Crystal, Space group, Case, Functional, Remark, Result
Ba2O6TeZn, Fm-3m, "(100)-oriented surface, ZnTeO4-terminated, with O beneath, from the bulk band edges", HSE06, -, ionization energy 7.42 eV
Sc0.375Y0.625AlO3, Pnma, random alloy, HSE06, -, calculated band gap including spin-orbit coupling 6.52 eV
BrClZn, Pmm2, -, HSE06, -, calculated monolayer bandgap E_g 4.79 eV
AsKLi2Se4, I-42m, "Si-on-As substitution (SiAs), at the chemical potential limit most favorable to the defect", r2SCAN+rVV10 with HSE06 band edges, further charges may be stable, formation energy ΔE_f with the Fermi level at the center of the bandgap 0.53 eV
AlRhY4, F-43m, "(111)-oriented surface, terminated by 3 Y, with Al beneath", r²SCAN, -, E_vac − E_F 2.90 eV
Mo0.476V0.524Si2, P6222, random alloy, r²SCAN, -, formation enthalpy -0.46 eV per atom
O11P4Zn, P-1, "(010)-oriented surface, terminated by half a plane of O, with O, half a plane of O and P2O2 beneath, from the bulk band edges", HSE06, -, electron affinity 3.96 eV
Ge3Si13, P1, "Sn-on-Ge substitution (SnGe), 1a site, fractional coordinates 0.5, 0.82, 0.06, growth limit where the defect forms most readily", r2SCAN with HSE06 band edges, -, "defect formation energy ΔH_D,q (q = 0, E_F = E_V) 0.51 eV"
O6SnSrTe, P312, Sn on the Te site (SnTe), r2SCAN with HSE06 band edges, further charges may be stable, (1−/2−) CTL above the VBM 2.66 eV; (1−/2−) CTL below the CBM 1.93 eV
IrO2, P42/mnm, "(100)-oriented surface, O-terminated, with Ir beneath", r²SCAN, -, surface energy 2.39 J m⁻²
sulvanite Cu3NbSe4, -, -, r²SCAN, -, shortest Cu–Se bond length 2.45 Å; shortest Nb–Se bond length 2.45 Å
LuYO3, C2, "(11-1) surface, ending in LuO3 over Lu2YO3, from the bulk band edges", HSE06, -, ionization energy 6.06 eV